DFT results

- Na2Cd2PBi (Cm): GGA-PBEsol unit-cell parameter a 8.180 angstrom, cell length b 4.782 angstrom, c lattice constant 8.194 angstrom, ρ_calc 5.613 g cm⁻³, average nearest-neighbour interatomic distance 2.788 angstrom, avg. distance from Bi to its 8 NNs 2.996 angstrom
- EuFe2Si2 (I4/mmm), (101) surface, 3.6 Å film: HSE WF 4.98 eV
- TaCo6Al (P-6m2), neutral H interstitial, 24-atom cell, from the pure elements: AM05 (remark: doubtful: it includes the strain energy of another functional's geometry) E_form -0.42 eV
- Na-Li compound Na5Li3 (Im-3m): AM05 density of states within about 0.4 eV of the Fermi energy 0.461 states/eV per atom, highest Γ-point phonon frequency of the simulation cell 204.9 1/cm, ΔE_mix vs. Im-3m Na and Im-3m Li 44.73 meV per atom
- La4Y4Sn3GeO2 (Amm2): GGA-PBEsol formation enthalpy -1.47 eV atom⁻¹
- Ag5Al, (11-20) film, about 9 Å thick ({110} on the underlying cubic axes), with Au for the outermost Ag: GGA-PBEsol (remark: doubtful) density of states within about 0.2 eV of the Fermi energy 0.377 states/eV per atom
- Hf-Ru-Sn compound Hf5Ru6Sn (Immm), (001)-oriented surface, 13.6 Å film: r2SCAN+SOC WF 4.46 eV
- Fe-Ga-Al compound FeGa2Al6, (10-10) film, about 12 Å thick (on the ordered crystal's own axes), with In for the outermost Al: GGA-PBEsol average nearest-neighbour interatomic distance 2.537 angstrom, thickness d from the bottommost to the topmost atom 11.37 angstrom, separation between a replacement atom and the closest atom in the rest of the thin film 2.874 angstrom
- Pd2P (Fm-3m), Zn substituting for Pd, 1 in 16: SCAN+rVV10 density of states within about 0.4 eV of the Fermi energy 0.567 states/eV per atom
- TlGeF2Br (P21/m), sheet, 1 layer: TM valence band maximum below the vacuum level 5.79 eV
- Sr-Pd-Ga compound SrPd2Ga (P63/mmc), (10-10)-oriented surface, 7.5 Å film: SOGGA (remark: doubtful: it includes the strain energy of another functional's geometry) specific surface energy 1.32 J m-2
- (100) Ag2GeSTe2 surface (Cmc21), 19.5 Å film: r²SCAN specific surface energy 0.11 J m-2